## Al1 B2 Cr2 in Cmmm, #65
PBEsol results
formation energy per atom: -0.5 eV per atom

## Al2 Au3 Ga1 Se6 in Cm, #8
PBEsol results
formation energy per atom: -0.3 eV per atom

## Cd2 Hg1 Se3 in I-4m2, #119
PET-OMAD-S (machine-learned potential) results
formation energy per atom: -0.4 eV per atom

## rutile hafnium oxide
optB86b-vdW results
remark: doubtful: it includes the strain energy of another functional's geometry
formation energy per atom: -3.8 eV per atom
experiment: HfO2 (phase not stated): formation enthalpy = -271.5 kcal/mol (298 K)

## As1 B3 P1 Sb1 in P3m1, #156
LDA results
formation energy per atom: 0.1 eV per atom

## ordered SnS0.5Se1.5 in P-3m1, #164, ordering with P-3m1 symmetry, 12% of pairs unlike
PBE+D3(BJ) results
formation energy per atom: -0.4 eV per atom

## ordered Zr0.25Hf0.75Si in Pc, #7
r2SCAN results
formation energy per atom: -0.9 eV per atom

## Ga6 S7 in P2_1/m, #11
r2SCAN results
formation energy per atom: -0.6 eV per atom

## ordered W0.5Mo0.5Rh3 in P-6m2, #187
PBEsol results
formation energy per atom: -0.3 eV per atom

## wurtzite boron phosphide
PET-OMat-S (machine-learned potential) results
formation energy per atom: -0.4 eV per atom
experiment: BP (cubic, F-43m): formation enthalpy = -27.6 kcal/mol (298 K)

## ordered Al0.5Sc0.5N in P3m1, #156
vdW-DF2 results
remark: doubtful: it includes the strain energy of another functional's geometry
formation energy per atom: -1.7 eV per atom

## GaTe (gallium telluride) in P6_3/mmc, #194
rev-vdW-DF2 results
formation energy per atom: -0.1 eV per atom
experiment: GaTe (C2/m): formation enthalpy = -78.8 kJ/mol (298 K, calorimetry)